Computed values

short-circuited TiN(111)/Hf$_{0.5}$Zr$_{0.5}$O$_2$(001)/TiN(111) capacitor with a polar Pca2_1 film and Ti-terminated electrodes, 8 cation planes (ordered alloy), rock-salt TiN under strain to fit the film, abrupt single-domain interfaces, polarization taken relative to cubic fluorite, top interface missing 1/6 O per outermost cation, polarized away from the top interface by spin-polarized r2SCAN+rVV10 on geometries relaxed without spin (remark: the same calculation in HSE06 missed its lab check; the film became distorted at an interface) → n-type SBH (polarization away from the interface) 0.85 eV, electron Schottky barrier height with polarization pointing toward the interface 0.37 eV
shorted metal-ferroelectric-metal structure of Pca2_1 Hf$_{0.5}$Zr$_{0.5}$O$_2$(001) with Mo(110) as top and bottom electrodes, 8 cation layers thick, ordered cation sublattice, bcc Mo matched to the film's in-plane cell, single-domain model with abrupt interfaces, polarization taken relative to cubic fluorite, W-substituted first electrode plane at the top interface, polarization pointing away from that interface by PBEsol on r2SCAN+rVV10 geometries (remark: the same calculation in HSE06 missed its lab check) → n-type SBH (polarization away from the interface) 1.28 eV, electron Schottky barrier height with polarization pointing toward the interface 1.36 eV, E$_F$ − E$_V$ at the interface that the polarisation points away from 2.76 eV, hole Schottky barrier height with polarization pointing toward the interface 2.68 eV